DFT (PBEsol) predicts that T′-CuSm2O4 has an atomic volume of 13 Å3/atom.

DFT (PBEsol) gives tetragonal ordered Hg0.5Zn0.5Al3 [P4/mmm] (remark: without LO-TO splitting) a highest optical phonon frequency at Γ of 285 cm^-1.

DFT (PBE) predicts that orthorhombic ScGdO3 (+3% uniaxial strain along [100], other dimensions held) (remark: doubtful) has a conduction-band effective mass of 4.68 m_e.

DFT (PBEsol) gives monoclinic Ga3In3NAs5 [Pm] (+1.6% uniaxial strain along [001]) a strain energy per atom of 2.094 meV per atom and a uniaxial normal stress (compression negative) of 1.874 GPa.

DFT (PBEsol) predicts that cubic ordered Sn0.5Si0.5O2 [F-43m] (at 2 GPa) has a conduction-band effective mass of 0.49 m_e.

DFT (PBEsol) predicts that Zr2N2S [P-3m1] (+1.2% biaxial strain in the (11-20) plane) has a strain perpendicular to the (11-20) plane of -1.006 %.

LAK gives orthorhombic Ta2Se5 [Cmmm] (at 1 GPa) (remark: doubtful: the average over energy may be far from the value at the Fermi level itself, and can even change the other way) an electronic density of states near the Fermi level (within about 0.2 eV) of 0.543 states/eV per atom.

SevenNet-0 (machine-learned potential) gives hexagonal ordered Ge0.5Si0.5O2 [P-6m2] an atomic volume of 19 Å3/atom.